DFT results

r2SCAN on HSE06 geometries run on zinc-blende InP [F-43m], vacancy of In next to a vacancy of P, charge +1, spin 1/2, about Cs symmetry, nucleus: P with 3 In at 2.51 to 2.53 Å, 3.98 Å from the atom with the most spin, mean of 2 alike finished: net spin on the atom (in its Voronoi cell) = 0.032 electrons
HSE06 run on H interstitial defect in the vicinity of the nitrided SiO2/4H-SiC{0001} polar-face interface, 1.1 Å into the amorphous SiO2 from interface 1, the Si face, (0001), of 4H-SiC against nitrided SiO2, bonded to 1 C at charge +2, bonded to 1 Si at charge -1 (remark: one site in one model; this method missed its lab check) finished: isotropic Si-29 hyperfine coupling of the atom with the most spin (charge state 0) = -504.4 MHz
ωB97M-V/SMD//B3LYP-D4 run on the intermediate in the aqueous cleavage of the Si-O bond of SiH2(SiH3)-OH (a cluster model of silicon) by H3PO4, 3 further explicit waters, etchant at 1 mol/L, associative path; at this point: adduct (remark: a structure keeps a stray imaginary mode) finished: Si-O Wiberg bond order (bond to the leaving group) = 0.16, intrinsic atomic orbital charge on the central Si = 0.81 e, intrinsic atomic orbital charge on the leaving O = -0.76 e
r2SCAN + SOC run on LuSi [Cmcm, orthorhombic], r2SCAN structure, axes c < a < b finished: mean Fermi velocity = 5.87 ×10⁵ m/s
harmonic transition-state theory on RPBE//rev-vdW-DF2 run on the reaction CCHCHCHCCHCHC* → CCHCHCHC* + CHCHC* on Rh(111) finished: log10 of the forward rate constant in s⁻¹ (200 °C) = 1.3, log10 of the forward rate constant in s⁻¹ (300 °C) = 3.5, log10 of the forward rate constant in s⁻¹ (400 °C) = 5.1, log10 of the backward rate constant in s⁻¹ (300 °C, per site at unit coverages) = 2.7
HSE06 on r2SCAN geometries run on low-density a-InGaZnO4 (ρ = 4.75 g/cm³), H atom (of a hydroxyl; nearest O at 0.975 and 2.14 Å; its O has Zn at 2.09 Å (which has 4 O), Zn at 2.11 Å (4 O), In at 2.26 Å (6 O)) at interstitial H (charge +1; as a hydroxyl; nearest metals Zn at 2.4 Å, In at 2.5 Å, Zn at 2.6 Å, Ga at 3.3 Å and Ga at 3.7 Å) (remark: such values missed their lab check, which had only other elements; a learned potential made the glass) finished: quadrupole coupling C_Q of ²H = 0.273 MHz, field-gradient asymmetry η = 0.02
ωB97M(2)//PBE0-D3(BJ) run on gas-phase reaction vtms → Si(CH2)(CH3)2 + C2H4, vtms: vinyltrimethylsilane, SiC5H12 (remark: the same calculation in ωB97M-V missed its lab check on main-group barriers) finished: activation enthalpy at 298 K (one step) = 361.3 kJ/mol
PBE0-D3(BJ)/SMD//B3LYP-D4 with no outer waters run on the aqueous conversion of [CdCl3(H2O)3]⁻ (distorted octahedral, singlet) to [CdCl3(H2O)2]⁻ (trigonal bipyramidal, singlet), balanced by liquid water (remark: not checked against measurements) finished: standard Gibbs energy change at 25 °C = -20.3 kJ/mol
RPBE-D3//r2SCAN+rVV10 run on hexafluorobutadiene adsorbed on hydroxylated monoclinic ZrO2(-111), with 4.5 bridging OH per nm², coverage 0.75 per nm², intact (remark: not checked against measurements) finished: adsorption energy (negative if bound) = -0.55 eV
r2SCAN+rVV10 run on amorphous Si3N4 with 4.3 NH2 and 4.3 NH per nm², etch step (*N)3SiF + H2O(g) → (*N)2SiF(OH) + *NH (H2O breaking the Si-N back bond), at a site where one Si atom starts bonded to F at 1.59, N at 1.73, N at 1.76, N at 1.78 Å, 1.16 nm² cell (remark: its edge-sharing tetrahedra may be unusually reactive; one patch of a glass that a learned potential made; one site of one small amorphous model; the surface is metastable, as it has a lower form) finished: length of the new Si-O bond in the product = 1.64 Å, length of the new N-H bond in the product = 1.01 Å
HSE06 run on a Si vacancy near the interface of SiO2 on Si(001) (model 3), 2.0 Å into the Si from interface 2, at a site bonded to 4 Si (remark: one site in one model; one charge is only metastable; a nearby site is lower; a lower state of another sort isn't counted; this method missed its lab check) finished: vertical level above valence band of Si (charge +2 to +1) = -0.12 eV, relaxation energy after the vertical transition (charge +2 to +1) = 0.13 eV, mass-weighted displacement ΔQ between the charge states (+2/+1) = 2.0 amu^½ Å
PBEsol run on Al3Ti [I4/mmm, tetragonal], random distribution of aluminum vacancies, D022 structure, 6.2 per 100 lattice sites, or 8% of the Al sites finished: density of states at the Fermi level = 0.62 states/(eV atom)
r2SCAN run on scandium-doped wurtzite GaN (8.33% of cation sites), (0001) film at -3% biaxial strain, one quasi-random Ga44Sc4N48 cell, single domain (remark: not checked against measurements) finished: elastic constant C11 = 380 GPa, elastic constant C12 = 174 GPa, elastic constant C13 = 119 GPa, elastic constant C33 = 419 GPa, elastic constant C44 = 81 GPa
r2SCAN run on polar orthorhombic (Pca21) Hf0.5Zr0.5O2 with Er on 6.25% of the cation sites and compensating vacancies on 1.56% of the O sites, stress-free, one quasi-random Hf15Zr15Er2O63 cell finished: mean static permittivity (at fixed strain) = 23.5, static permittivity along the long axis a (at fixed strain) = 20.3, static permittivity along b (at fixed strain) = 24.9, static permittivity along the polar axis c (at fixed strain) = 25.2
transition-state theory on optB88-vdW//r2SCAN+rVV10 run on dried amorphous SiO2, with strained, exposed Si and 1.4 free OH per nm², reaction MoCl5 → MoCl4* + Cl* at a full inhibitor layer of butanethiol (bound by BuSH → C4H9S* + H*; 0.7 per nm²), 1.45 nm² cell, gas at 10 Pa (remark: not checked against measurements; one patch of a glass that a learned potential made; the product can fall back, so it assumes a further step that takes 1 s; the slab has a lower form; with estimated vibrations) finished: log10 of the net rate per site in s⁻¹, ignoring competing reactions (250 °C) = -2.5, log10 of the net rate per site in s⁻¹, ignoring competing reactions (400 °C) = -4.9, log10 of the net rate per site in s⁻¹, ignoring competing reactions (550 °C) = -6.4
HSE06 run on monoclinic (P21/c) Hf0.5Zr0.5O2 with Si on 3.12% of the cation sites, stress-free, one quasi-random Zr16Hf15SiO64 cell (remark: not checked against measurements) finished: mean optical permittivity = 4.36
ωB97M-V//ωB97X-D3(BJ) run on the gas-phase dissociation SiF2(OSiH3)⁺ → SiF2 + SiH3O⁺ (rearranged) (remark: not checked against measurements) finished: dissociation energy at 0 K = 1.78 eV
LDA on r2SCAN+rVV10 geometries run on a shorted capacitor of wurtzite AlN (0001) between Mo(111) electrodes, 8 cation planes thick, bcc Mo strained to fit the film, abrupt single-domain model (remark: the same calculation in r2SCAN+rVV10 missed its lab check; an electrode reconstructed; includes any change in the interface's bonding) finished: change in the electron barrier on polarization switching (pointing away from the electrode minus toward it) = 0.03 eV
RPBE//rev-vdW-DF2 run on surface reaction CCHCHCCCO_ads → CCHCHCC_ads + CO_ads over Mo(111) (remark: the barrier may be too low, as DFT didn't follow the whole path) finished: activation barrier from the adsorbed reactant = 0.62 eV
r2SCAN+rVV10 run on rutile-type TiO2 with 2 Mg and 4 Ta substituted on the Ti sublattice per 12-formula-unit cell, lowest arrangement found, stress-free, space group Cmmm, the ideal rutile cell's axes a ≤ b (remark: not checked against measurements) finished: lattice constant a = 4.640 Å, lattice constant b = 4.640 Å, lattice constant c = 3.020 Å, volume per formula unit = 32.51 Å³
r2SCAN run on amorphous Ga-Zn-O with Ga:Zn = 2:1, O atom (bonded to 3 Ga; 3.91 Å from the defect) at an O vacancy holding two H (charge 0; as two H on metals; the missing O was bonded to 3 Ga; nearest metals Ga at 1.6 Å, Ga at 2.2 Å, Ga at 3.1 Å, Zn at 3.2 Å and Ga at 3.3 Å) (remark: such values missed their lab check; a learned potential made the glass) finished: quadrupole coupling C_Q of ¹⁷O = 5.86 MHz, field-gradient asymmetry η = 0.24
ωB97M-V//PBE0-D3(BJ) in PySCF run on the gas-phase reaction SiBr2I2 → SiBrI2 + Br (remark: not checked against measurements) finished: reaction enthalpy at 298 K = 352.3 kJ/mol
HSE06-D3(BJ)//r2SCAN+rVV10 run on fluorinated α-Al2O3(0001), with 15.3 F per nm², reaction Al* + 3 F* + 2 Sn(acac)2(g) → Al vacancy + AlF(acac)2(g) + 2 SnF(acac)(g) at a top Al atom (originally bonded to 3 O and 3 F), 1.37 nm² cell (remark: r2SCAN+rVV10 missed its lab check on which materials etch) finished: overall reaction energy per atom removed = 3.05 eV
PBEsol on r2SCAN geometries run on Cu [Fm-3m], Ni on Cu's site at the top of the slip by 1/6[11-2] on (111) (remark: not checked against measurements) finished: segregation energy (on the site nearest the fault plane, negative if bound) = 0.031 eV, segregation energy (on the lowest site near the fault, negative if bound) = -0.003 eV